DFT results

[r2SCAN meta-GGA] GeS2O6 (P2_1/c, no. 14): CBM effective mass = 0.64 m_0
[PBE+D4] trigonal Te (P3_221, no. 154), iodine at a substitutional site, 1-in-27 replacement (remark: doubtful: it includes the strain energy of another functional's geometry): energy of substitution = -0.1 eV
[DFT-LDA] BiSbSeTe2 (R3m, no. 160), sheet, 2 ML (remark: doubtful): ionization energy = 5.1 eV
[r2SCAN meta-GGA] Mg2Li3 (C2/m, no. 12), (110) slab, film thickness 9.1 Å (remark: doubtful: it includes the strain energy of another functional's geometry): surface formation energy = 0.7 J/m²
[PBE+D3(BJ)] PbCsICl2 (P4/mmm, no. 123): formation enthalpy = -1.5 eV atom⁻¹
[vdW-DF-C09] Si (C2/m, no. 12), (001) slab, H-terminated 4.7 Å slab: electron affinity χ = 3.5 eV
[r2SCAN meta-GGA] BiPO4 (Cmcm, no. 63), (001) slab, film thickness 10.8 Å: ⟨d_NN⟩ = 1.666 Å, distance between the top and bottom atomic planes of the slab = 9.551 Å, shortest interatomic contact = 1.528 Å
[PBE+D3(BJ)] 4H-SnSe2 (P6_3mc, no. 186), sheet, 2 ML: cleavage energy = 0.4 J/m²